MgSi(OH)6 (space group P1, no. 1); r2SCAN+rVV10; formation energy per atom: -1.77 eV/atom